DFT results

1. K2WF7 [C2221]: r2SCAN+U density 3.45 g/cm³, energy above competing phases 9 meV/atom
2. monoclinic CASN [P21, No. 4]: hybrid DFT (HSE06) computed band gap 4.74 eV [measured: CaAlSiN3 (orthorhombic, Cmc21): band gap 4.91 eV]
3. hexagonal lead chloride [P63mc, No. 186]: r2SCAN+rVV10 density 5.49 g/cm³, energy above competing phases 80 meV/atom, cohesive energy 3.29 eV/atom [measured: PbCl2 (Pnma): density 5.85 g/cm³ (293 K), cohesive energy 797.8 kJ/mol (298.15 K, atomisation enthalpy at 298 K)]
4. cubic lithium pertechnetate [F-43m, No. 216]: DFT (PBE) net magnetic moment 0.00 μB per atom
5. tetragonal BaMnAgSb2 [I-4m2, No. 119]: DFT (PBE) volume 27.7 Å³ per atom
6. trigonal Gd2ONH [P3m1, No. 156]: DFT (r2SCAN) largest atomic moment 6.85 μB, magnetisation 0.00 T, lead of parallel spins over the best other order -4 meV per magnetic atom
7. triclinic MnPtO4 [P1, No. 1]: r2SCAN+rVV10 largest atomic moment 2.47 μB, magnetisation 0.00 T, lead of parallel spins over the best other order -32 meV per magnetic atom
8. tetragonal ThCo4Ni4BeSi4 [I4/mcm, No. 140]: DFT (r2SCAN) formation energy -0.55 eV per atom
9. monoclinic RhTeI [C2/m, No. 12]: hybrid DFT (HSE06) computed band gap 1.17 eV
10. TaO2Cl [P21/c]: DFT (r2SCAN) formation energy -2.59 eV per atom
11. hexagonal RbVMoCl6 [P-6c2, No. 188]: r2SCAN+U+rVV10 volume 28.7 Å³ per atom
12. rhombohedral RbVF3 [R-3m, No. 166]: r2SCAN+rVV10 largest atomic moment 2.16 μB, magnetisation 0.00 T, lead of parallel spins over the best other order -160.5 meV per magnetic atom
13. monoclinic Hg3O(SO4) [Cm, No. 8]: DFT (r2SCAN) volume 17.3 Å³ per atom
14. tetragonal LiSrInAs2 [I-4m2, No. 119]: DFT (r2SCAN) density 5.02 g/cm³, energy above competing phases 21 meV/atom, cohesive energy 3.19 eV/atom
15. cubic ordered Sr0.75Ca0.25O [Pm-3m, No. 221]: DFT (r2SCAN) net magnetic moment 0.00 μB per atom
16. orthorhombic CdMn2Cl6 [Pnnm, No. 58]: r2SCAN+U volume 23.4 Å³ per atom